First-principles data

Compound & Symmetry & Case & Method & Remark & Result & experiment \\
\hline
rhombohedral GeAs$_{3}$Se$_{6}$ & R3 & wavelength: 2070, thickness: 10 & r²SCAN, for the best-conducting or the mean polarisation & above a zero of ε1 at 0.38 eV that is too damped to count & energy of the lowest plasmon for the best-conducting or the mean polarisation 18.65 eV & - \\
Rh5Pt4 & I4/mmm & - & r2SCAN meta-GGA & - & net magnetic moment 0.00 μB per atom & - \\
orthorhombic HgPd$_{3}$Sr$_{4}$ & Pmm2 & - & r2SCAN meta-GGA & - & formation energy -0.61 eV per atom & - \\
Aurivillius-phase Ta$_{2}$Bi$_{2}$BaO$_{9}$ & I4/mmm & - & r²SCAN with the gap of HSE06, with independent particles & - & film's extinction coefficient k at 532 nm 0.00; film's refractive index n at 532 nm 2.35 & - \\
tetragonal YbF$_{2}$ & P4$_{2}$/mnm & - & r2SCAN meta-GGA & - & density 6.92 g/cm³; energy above competing phases 103 meV/atom; cohesive energy 5.18 eV/atom & YbF2 (Fm-3m): density 7.985 g/cm³ (293 K) \\
orthorhombic Ti$_{3}$GeO$_{8}$ & C222 & - & r²SCAN+rVV10 & - & formation energy -2.97 eV per atom & - \\
orthorhombic SnTiO$_{4}$ & Cmmm & - & G0W0@r²SCAN (with r²SCAN's spin-orbit coupling added) & - & theoretical excess of the least direct gap over the band gap by G0W0 with spin-orbit coupling 0.00 eV & - \\
orthorhombic HgMg$_{2}$Te$_{3}$ & Imm2 & - & r2SCAN meta-GGA & - & electronic permittivity by r2SCAN 6.60 & - \\
monoclinic Tm$_{2}$CO & C2/c & - & r2SCAN meta-GGA & - & density 10.62 g/cm³; energy above competing phases 14 meV/atom & - \\
Sc4SbS3 & P63/mmc & - & Meep, on r²SCAN & - & wire-grid extinction ratio at 365 nm 11.5 dB; wire-grid transmittance at 365 nm 65 % & - \\
hexagonal Al$_{3}$PdNb$_{2}$ & P6$_{3}$/mmc & - & r2SCAN meta-GGA & - & volume 15.6 Å³ per atom & - \\
monoclinic Al$_{3}$YN$_{4}$ & Cm & - & HSE06 with spin-orbit coupling where it matters, at 300 K & - & density-of-states mass of the holes in HSE06 5.80 mₑ & - \\